Computed values

formula	space group	case	functional	remark	result
HfTaSi2	R-3m	-	LDA (VWN)	-	electronic density of states near the Fermi level (within about 0.2 eV) 0.552 states/eV per atom; average vF 4.677 10⁵ m/s
GaAlO3	R32	ordered, space group R32, 12% unlike pairs	PBEsol	-	relative energy taking the R32 atomic ordering with 75% unlike-species pairs as zero -0.322 meV per atom
hcp copper	P6_3/mmc	at 3 GPa	PBEsol	without LO-TO splitting	top zone-centre optical mode 272 1/cm
HfSi2GeO8	Cm	-	AM05	-	E_f -2.4 eV per atom
Sr3Ni2O5	Immm	(100)-plane biaxial strain: +2.4%	PBE	-	V/N 14 Å^3/atom
NiSi2	I4/mcm	+0.8% biaxial strain in the (001) plane	GFN1-xTB (tight binding)	-	energy difference ΔE with respect to the unstrained lattice 0.567 meV per atom; mean in-plane stress σ∥ (positive = tensile) 0.882 GPa
Mn2CoNi	Pmmm	+2.4% biaxial strain in the (010) plane, other dimensions held	PBE	doubtful	energy difference ΔE with respect to the unstrained lattice 10.15 meV per atom
GaBPAs	R3m	-	PBEsol	-	average electron effective mass 0.31 m_0
HO	P4_12_12	-	LDA	doubtful	average electron effective mass 2.24 m_0
LuSeF	R-3m	-	HSE06@PBE	-	calculated band gap Eg 2.6 eV
Pt2Co2GeSi3	Pm	-	PBEsol	-	calculated band gap Eg 0.0 eV
BiInS3	-	2D slab	PBE	-	ionization potential 6.5 eV
ordered Hf0.5Zr0.5	P-3m1	lattice parameters set to ZrTi values	r2SCAN	-	electronic density of states near the Fermi level (within about 0.2 eV) 0.740 states/eV per atom; average vF 3.806 10⁵ m/s
Sr2BiTaO6	Pmm2	lattice parameters set to Ca2BiTaO6 values	rVV10	doubtful	harmonic average of the effective mass of holes over crystal directions 1.144 m_0
Au3Cd	Pm-3m	at 6 GPa	AM05	without LO-TO splitting	top zone-centre optical mode 164 1/cm
Ru3HgC	Pm-3m	ε_[110] = -3%, uniaxial	PBE	-	electronic density of states near the Fermi level (within about 0.2 eV) 1.267 states/eV per atom; energy difference ΔE with respect to the unstrained lattice 10.10 meV per atom; uniaxial stress σ (positive in tension) -8.267 GPa